First-principles data

M11-L gives hexagonal Cu2Pd3Sr (space group #191) (at the lattice parameters of SrPd3Au2) a density of electronic states g(E) within roughly 0.2 eV on either side of the Fermi level of 0.296 states/eV per atom.
LDA predicts that NiAuPd3In (space group P-6m2) (remark: doubtful: the average over energy may be far from the value at the Fermi level itself, and can even change the other way) has a density of electronic states g(E) within roughly 0.2 eV on either side of the Fermi level of 0.516 states/eV per atom.
r2SCAN predicts that tetragonal Al2Mg6Sr (space group #123) (+1.5% isotropic strain within the (001) plane) (remark: doubtful) has a density of electronic states g(E) within roughly 0.2 eV on either side of the Fermi level of 0.333 states/eV per atom and a ΔE vs. the undeformed cell of 1.901 meV atom⁻¹.
N12 predicts that MgFeRh4Al2 (space group P4/mmm) has a density of electronic states g(E) within roughly 0.2 eV on either side of the Fermi level of 0.230 states/eV per atom, a spin polarization P close to the Fermi level of 3.29 % and a highest spin moment of any atom of 3.012 μ_B.